First-principles data

Q: What does TASK on r2SCAN geometries give for GaAs (F-43m) with Ti on 3.12% of the Ga sites (6.9×10²⁰ cm⁻³) (periodic array of neutral dopants, at the undoped r2SCAN lattice, site symmetry -42m, no spin-orbit coupling) (remark: not checked against measurements; another form is close in energy, and other methods may prefer it)?
A: The computed mean E − E_VBM of the second-lowest majority-spin Ti d level in the gap is 1.22 eV, the computed bottom of the second-lowest majority-spin Ti d level in the gap (above the valence band edge) is 1.17 eV, the computed top of the second-lowest majority-spin Ti d level in the gap (above the valence band edge) is 1.27 eV, the filling of the second-lowest spin-majority Ti d state in the bandgap is 0.0 % and the share on Ti of the second-lowest majority-spin Ti d level in the gap is 82 %.

Task: estimate the optB88-vdW//rev-vdW-DF2 result for the reaction MoCp2Cl2* → MoCp2Cl* + Cl* on Mo(110) precovered with 1.7 (Cp) per nm² (1.75 nm² cell) (remark: the same calculation in rev-vdW-DF2 missed its lab check on clean surfaces' barriers; an adsorbed state may be short-lived; the path may rise further; only an estimate, as no saddle converged; further bonds break past the saddle).
Answer: Ea from the adsorbed reactant 0.44 eV

Task: estimate the r2SCAN+rVV10 result for antipolar orthorhombic (Pbca) Hf0.25Zr0.75O2 with Sr on 6.25% of the cation sites and compensating vacancies on 3.12% of the O sites (stress-free, one quasi-random Zr23Hf7Sr2O62 cell).
Answer: effective coordination number of O 3.3 and average bond length of O 2.139 Å

Task: estimate the ωB97M-V without VV10//ωB97X-D3(BJ) result for gaseous Hf(SiCl3)(NMe2)3 (name: tris(dimethylamido)(trichlorosilyl)hafnium) (remark: not checked against measurements).
Answer: mean static electronic polarizability ⟨α⟩ 32.0 Å³